zinc-blende GeSi (F-43m, no. 216), interstitial O atom adjacent to an interstitial H atom, an ordered alloy, charge +1, C1 symmetry, local vibrational mode: the 5th highest of 5 found about its light atoms, in a phonon gap by DFT-r2SCAN (remark: its lab check passed, but had no case like this; further local modes may be missing) → harmonic vibrational wavenumber 263 cm⁻¹, ω_harm (defect H → D) 260 cm⁻¹, harmonic LVM frequency with the defect's ¹⁶O replaced by ¹⁸O 257 cm⁻¹
reaction Mo((CH3)3CN)2(N(CH3)2)* → Mo((CH3)3CN)(N(CH3)2)* + (CH3)3CN* on Si-terminated tetragonal MoSi2(112) by optB88-vdW//rev-vdW-DF2 (remark: this method puts whole depositions too far uphill) → reaction energy with each species adsorbed separately -0.88 eV
α-quartz silica, interstitial F atom adjacent to Al incorporated on the Si sublattice, charge -1, spin 1/2, about C1 symmetry, nucleus: Si with 4 O at 1.63 to 1.70 Å and 1 F at 1.75 Å, 1.7 Å from the atom with the most spin by DD-PBE0 on HSE06 geometries → spin density integrated over the atom's Voronoi cell -0.015 electrons
amorphous In-Ga oxide (In:Ga = 1:1), interstitial H (charge 0; as H on metal; nearest metals Ga at 1.9 Å, Ga at 2.5 Å, In at 2.7 Å, Ga at 2.7 Å and In at 2.7 Å) by HSE06 on r2SCAN geometries (remark: not checked against measurements; a learned potential made the glass; this form is never the stable one in HSE06) → root-mean-square width of the entire electron spin resonance spectrum arising from indium, gallium and hydrogen hyperfine interactions 24.6 mT, second-moment width √M2 of the full In, Ga and H ESR hyperfine envelope omitting the nucleus with the largest share of M2 13.8 mT, fractional spin participation ratio in a supercell of approximately 180 atoms 0.022
clean Si0.25Ge0.75(001)-2×1, reaction GeH4(g) → GeH3* + H* (dissociative adsorption) at the two atoms of one dimer (bare Si and bare Si), 2.51 nm² cell by RPBE//r2SCAN+rVV10 (remark: not checked against measurements; one random arrangement of the alloy) → precursor-state adsorption energy before reaction (negative = bound) 0.03 eV, product energy referenced to the separated reactants -1.71 eV
In-Ga-Zn oxide (amorphous, 3:1:2 metal atomic ratio), O atom (bonded to 1 In, 1 Ga and 2 Zn; 3.76 Å from the defect) at interstitial H (charge +1; as a hydroxyl; nearest metals Zn at 2.3 Å, Zn at 2.3 Å, In at 2.6 Å, In at 2.9 Å and In at 3.0 Å) by LAK on r2SCAN geometries (remark: such values missed their lab check; a learned potential made the glass) → electric quadrupole coupling constant C_Q of the O-17 nucleus 3.46 MHz
an extra Mo atom in amorphous Si4O5N2, charge +2, mean over cells' lowest sites by DFT-r2SCAN (remark: this method missed its lab check; a learned potential made the glass) → distance from Mo to its nearest neighbor 2.10 Å
La in place of Si in the a-SiO2 stack between TiN(001) electrodes, with an added 1.7 O/nm², 9.8 angstrom from the electrode's outer atomic plane at interface no. 2, inside non-crystalline SiO2, bonding partners 4 O, 8.6×10¹³ per square centimetre by LAK (remark: one site in one model; includes another atom's leaving its site) → electrons donated by the defect to the electrode (Bader) -0.47, Bader charge of the La atom 2.21 e
clean (2 × 1) Si(001) surface, band of the torsion of SiH2 bonded to Si (mixed with the rock of SiH2 bonded to Ge and Si; Ge-Si stretch of SiH2 bonded to Ge and Si; the higher in wavenumber of 2 such; one mode per cell) at the reacting site after the step Si2H6(g) → Si2H5* + H* (at the two atoms of one dimer (bare Si and bare Ge)), cell area 2.4 nm² by r2SCAN+rVV10 (remark: the product may have lower forms) → proportion of the band due to the named motion 25 %
bixbyite yttrium oxide, Al incorporated on the Y sublattice, Wyckoff 8a site, 6-fold coordinated by O, mean neighbour distance 2.28 Å by DD-RSH-CAM (remark: this charge state isn't settled) → nearest-neighbor Al-O distance (charge state +4) 1.73 Å, off-center distance of the Al dopant, charge state +4 0.78 Å, nearest-neighbor Al-O distance (charge state +3) 1.76 Å, off-center distance of the Al dopant, charge state +3 0.66 Å, nearest-neighbor Al-O distance (charge state +2) 1.77 Å, off-center distance of the Al dopant, charge state +2 0.64 Å
polar Pca2₁ phase of HfO2 with 6.25 cat.% Ti, single-domain (111) epitaxial film at -3% in-plane biaxial strain, single Hf30Ti2O64 SQS, 1 ∥ long axis, 3 ∥ polarization defined relative to the fluorite phase by DFT-PBEsol (remark: not checked against measurements) → stiffness coefficient C44 92 GPa, stiffness coefficient C55 102 GPa, stiffness coefficient C66 144 GPa
C15 Al2Lu, r2SCAN lattice parameters and atomic positions by DFT-r2SCAN → ρ₀λ figure of merit in the constant-mean-free-path approximation 14.1 ×10⁻¹⁶ Ω m²
a-InZnO (In:Zn = 1:3), Zn atom (bonded to 4 O; to 5 O without the defect; 3.64 Å from the defect) at interstitial H (charge -1; as a hydroxyl; nearest metals Zn at 2.3 Å, Zn at 2.4 Å, In at 2.7 Å, Zn at 2.7 Å and Zn at 2.8 Å) by DFT-r2SCAN (remark: not checked against measurements; a learned potential made the glass; it may ionize in a larger cell; metals trap two of the electrons, and in HSE06 such forms are almost never as stable as charge +1; without the cell's charged background, about 0.2 eV higher per unit of positive charge; with the core hole its sign may differ) → initial-state Zn 1s core-level binding energy shift relative to the Zn average in the defect-free film -0.08 eV, initial-state zinc 1s core-electron binding energy minus that of the same atom without the defect 0.00 eV
zinc-blende indium arsenide, P incorporated on the In sublattice, q = +2, n_def = 1 × 10²⁰ cm⁻³, no scattering by free carriers by PBEsol (partly with r2SCAN force constants) + T-matrix and Boltzmann transport (remark: the same calculation in r2SCAN missed its lab check on dopants that give free carriers; the defect's scattering is probably a little low; the host's gap nearly or wholly closes in this functional) → lattice thermal conductivity at room temperature with defect scattering from force-constant changes only 14.8 W/(m K)
the gas-phase reaction Zn(GeH3)Cl → ZnCl + GeH3 by CCSD(T)//PBE0-D3(BJ) → bond dissociation enthalpy at 298 K 300.1 kJ mol⁻¹
amorphous InGaZnO4 of low density (4.75 g/cm³), Zn atom (bonded to 4 O at 1.95 to 2.01 Å), defect-free, quenched sample 6 by LAK on r2SCAN geometries (remark: such values missed their lab check; a learned potential made the glass) → ⁶⁷Zn quadrupole coupling constant (C_Q) 31.9 MHz
atomic phosphorus occupying a subsurface interstice of aluminum/scandium-terminated Al3Sc(111), P in its lowest-energy position at depths up to 2.15 Å, 1.1 atoms nm⁻² by rev-vdW-DF2 (remark: this method missed its lab check on pure metals; a host atom moved far off its site; metastable, as a structure with a displaced host atom lies over 1 eV lower) → solution energy of phosphorus with respect to gaseous PH3 less 3/2 H2 (exothermic negative) 0.14 eV, E − E(P on surface) 1.50 eV
wurtzite GaN with Sc on 41.7% of the cation sites, (0001) film at +3% biaxial strain, one quasi-random Ga28Sc20N48 cell, uniform polarization reversal through the layered hexagonal structure by DFT (LDA) → switched charge density along c divided by two (Ps) 89.3 μC cm⁻²
anatase titanium dioxide, interstitial Na atom by r2SCAN with HSE06 band edges (remark: a lower state may be missing) → highest stable defect charge state 1 e, lowest thermodynamically stable charge state 0.00 e
F⁻ production by DEA to gas-phase ZnF(NH2) with Zn(NH2) as the neutral fragment by B2GP-PLYP-D3(BJ)//ωB97X-D3(BJ) (remark: not checked against measurements) → thermodynamic threshold energy at 0 K 2.01 eV
two-atom system of uncharged Ga and Sr in free space, Φ = V/VC, with VC the bare-nucleus Coulomb repulsion, lowest electronic state found by scalar-relativistic r2SCAN (remark: not checked against measurements) → Coulomb screening function at an internuclear distance of 2 Å 0.000380, Coulomb screening function at an internuclear distance of 2.2 Å 0.000147, Coulomb screening function at an internuclear distance of 2.4 Å 3.82e-06, Coulomb screening function at an internuclear distance of 2.6 Å -7.42e-05
an O vacancy with added 2 H near the interface of amorphous Al2O3 on β-Ga2O3(-201), 1.1 Å into the amorphous Al2O3 from interface 1 by DFT-HSE06 (remark: one site in one model; a lower structure may be missing; the passivant doesn't stay bonded at the defect; a nearby site is lower; a lower state of another sort isn't counted; includes a wider rearrangement of the stack; its depth differs with its charge; not checked against measurements) → binding energy (positive if bound) relative to 2 separate atoms of interstitial H 5.3 Å into the amorphous Al2O3 (Fermi level at the VBM of β-Ga2O3) -3.60 eV
monoclinic hafnium oxide (P2_1/c, no. 14), interstitial N atom adjacent to Si incorporated on the Hf sublattice, charge 0, spin 1/2, about C1 symmetry, nucleus: O with 1 N at 1.33 Å and 2 Hf at 2.14 to 2.15 Å, 1.33 Å from the atom with the most spin by r2SCAN on HSE06 geometries (remark: this charge is never the stable one; the sign means little, as η is near 1) → electric quadrupole interaction constant eQV_zz/h of O-17 -10.9 MHz
rhombohedral Ag4Sb2Sr (R-3m, no. 166), r2SCAN lattice parameters and atomic positions by LAK → ρ₀λ product along a (constant mean free path approximation) 69.2 ×10⁻¹⁶ Ω m², ρ₀λ product along c (constant mean free path approximation) 89.9 ×10⁻¹⁶ Ω m², resistivity-mean free path product ρλ in the constant-λ approximation (from the orientationally averaged conductivity) 75.0 ×10⁻¹⁶ Ω m²
sapphire (alumina), Sb incorporated on the Al sublattice, charge +1, spin 1/2, about C3 symmetry, nucleus: Al with 6 O at 1.83 to 2.00 Å, 3.47 Å from the atom with the most spin, mean of 3 alike by r2SCAN on HSE06 geometries (remark: this charge is never the stable one; the isotropic part lacks core polarization) → isotropic component of the aluminum-27 hyperfine interaction -2.04 MHz, axial part b of the aluminum-27 hyperfine interaction (A∥ = A_iso + 2b) 0.47 MHz
near-interface Si dangling bond with three N back-bonds at Si3N4 on both polar faces of Al0.25Ga0.75N, 1.0 Å into the amorphous Si3N4 from interface 2, the N face, (000-1), of Al0.25Ga0.75N against Si3N4, total charge 0, reaction: Si-H → bare Si + H on a nearby anion by DFT-HSE06 (remark: one path at one site in one model; a route with other bond changes is lower; not checked against measurements) → forward barrier height 2.89 eV, back-reaction barrier, Eb,rev 1.37 eV
In-Ga-Zn oxide (amorphous, 1:2:1 metal atomic ratio), Ga atom (bonded to 4 O at 1.84 to 1.88 Å), undefected host, quenched structure no. 1 by DFT-r2SCAN (remark: such values missed their lab check; a learned potential made the glass) → quadrupole interaction constant C_Q of the ⁷¹Ga nucleus 12.8 MHz, quadrupolar asymmetry parameter ηQ 0.07
Cu2O(100) (native Cu oxide model, 5.6 bridging OH/nm²) vs. methylated a-SiO2 (SiOCH model, 2.8 Si-CH3/nm² and 1.4 OH/nm²), initial uptake of bis(ethylcyclopentadienyl)ruthenium after the inhibitor bis(dimethylamino)dimethylsilane (100 Pa; a full layer wherever it stays), precursor pressure of 10 Pa by transition-state theory on optB88-vdW//r2SCAN+rVV10 (no better than guessing on published processes) (remark: r2SCAN+rVV10 missed its lab check on sticking probabilities; first steps on ideal surfaces, not a film's selectivity; one patch of a glass that a learned potential made; the slab may have a lower form; this approach missed its lab check on selectivity; uptake on SiOCH may be too high; uptake on oxidised Cu is rough) → decimal log of the ratio of uptake rates on oxidized Cu and on SiOCH at 150 °C 10.1, decimal log of the ratio of uptake rates on oxidized Cu and on SiOCH at 250 °C 7.6, decimal log of the ratio of uptake rates on oxidized Cu and on SiOCH at 350 °C 5.7
first transition state in the aqueous cleavage of the Si-N bond of Si(OSi(OH)3)(OH)2-NHSiH3 (a cluster model of nitride with silica on it) by HF, 3 further explicit waters, etchant at 1 mol/L, associative path; at this point: Si-F forms by ωB97M-V/SMD//B3LYP-D4 → bond order (Wiberg) of the Si–N linkage to the departing fragment 0.51, IAO-derived charge of the silicon center 1.90 e, partial charge on the leaving nitrogen from intrinsic atomic orbital analysis -0.94 e, WBI(Si–F, forming) 0.17
3C-silicon carbide (F-43m, no. 216), Bi incorporated on the Si sublattice, charge state +1 by DFT-PBEsol (remark: from a small supercell, whose images affect the defect strongly) → Bi–C interatomic distance (4 closest C neighbours) 2.14 Å, Bi–C bond-stretching stiffness for each of the 4 C atoms closest to Bi 13.0 eV/Å²
perovskite SrTiO3 with 1 Ba for Sr in 4 formula units, (001) film clamped to the lattice of SrMoO3, space group Pmm2 by DFT-PBEsol (remark: not checked against measurements; for one orientation of the dopants; its symmetry isn't settled) → energy of the strained cell relative to the stress-free cell 4.5 meV per formula unit, ½(σ11 + σ22) in the film plane (positive when tensile) 1.6 GPa, applied biaxial strain (positive for tension) 0.85 %
In-Ga-Zn oxide (amorphous, 1:1:4 metal atomic ratio), Zn atom (bonded to 4 O and 1 H; to 5 O without the defect; 1.86 Å from the defect) at an O vacancy holding one H (charge +1; as H on metal; the missing O was bonded to 1 In and 3 Zn; nearest metals Zn at 1.9 Å, Zn at 1.9 Å, Zn at 1.9 Å, In at 2.4 Å and Zn at 3.4 Å) by HSE06 on r2SCAN geometries (remark: such values missed their lab check; a learned potential made the glass) → ⁶⁷Zn quadrupole coupling constant (C_Q) 10.6 MHz